Calculated properties

With DFT-r2SCAN, we obtain for an extra Nb atom in amorphous Ti37Al27C36 (relaxed from the largest voids, mean over sites) (remark: a learned potential made the glass) a magnetic moment of Nb (at the easiest hop's saddle) of 0.0 μB and a distance from Nb to its nearest atom (at the easiest hop's saddle) of 2.36 Å.